Computed values

crystal & system & method & remark & result \\
\hline
AlEt3 adsorbed on bare Si0.5Ge0.5(100), with buckled dimers (p(2×2)) & coverage 0.82 per nm², intact & RPBE-D3//r²SCAN+rVV10 & the same calculation in r2SCAN+rVV10 missed its lab check; one random arrangement of the alloy; counts from the monomer, though the vapour can be largely dimers; at best metastable, as a reacted form is lower in r2SCAN+rVV10 & adsorption energy E$_{ads}$ (negative = exothermic) -1.04 eV \\
RuCp2 adsorbed on fluorinated monoclinic HfO2(001), with 7.6 bridging F per nm² & coverage 0.95 per nm², intact & ωB97M-V//r²SCAN+rVV10 & not checked against measurements; one of several forms of this termination; the surface is metastable, as it has a lower form & adsorption energy E$_{ads}$ (negative = exothermic) -0.81 eV \\
Ni(acac)2 adsorbed on Al/Ni-terminated NiAl(110) precovered with 2.4 CH3 per nm² & 1.64 nm² cell, acac: acetylacetonate & optB88-vdW//rev-vdW-DF2 & the same calculation in rev-vdW-DF2 missed its lab check on clean surfaces & E$_{ads}$ (negative if bound) -2.06 eV; ΔΔE_ads vs. clean surface (positive = weaker binding) -0.03 eV \\
SiMe3(NHSiMe3) adsorbed on bare Si(100), with buckled dimers (p(2×2)) & coverage 0.85 per nm², intact & rev-vdW-DF2//r²SCAN+rVV10 & the same calculation in r2SCAN+rVV10 missed its lab check; at best metastable, as a reacted form is lower in r2SCAN+rVV10 & adsorption energy E$_{ads}$ (negative = exothermic) -1.04 eV \\
atomic Cl adsorbed on α-cristobalite SiO2(101) with 4.9 Cl per nm² & coverage 0.61 per nm² & r²SCAN+rVV10 & not checked against measurements & adsorption energy E$_{ads}$ (negative = exothermic) -0.39 eV; adsorption energy E$_{ads}$, with ½ E(Cl$_{2}$) as the adsorbate reference 0.92 eV \\
COS on Ir(111) precovered with 0.25 ML O in fcc sites, (2×2) cell & coverage 0.98 per nm², intact & rev-vdW-DF2 & not checked against measurements; at best metastable, as a reacted form is lower in r2SCAN+rVV10 & adsorption energy E$_{ads}$ (negative = exothermic) -0.99 eV \\
Ru(C2H5)Cp(CO)2 adsorbed on Ru(10-15) & - & optB88-vdW//rev-vdW-DF2 & the same calculation in rev-vdW-DF2 missed its lab check & E$_{ads}$ (negative if bound) -3.33 eV; formation energy taking Ru(s), CH$_{4}$(g), H$_{2}$O(g) and H$_{2}$(g) as the reference states 7.62 eV \\
TiCl4 adsorbed on GaAs(100)-(2×2), ending in As-S pairs & coverage 0.78 per nm², intact & HSE06-D3//r²SCAN+rVV10 & not checked against measurements & adsorption energy E$_{ads}$ (negative = exothermic) -0.96 eV \\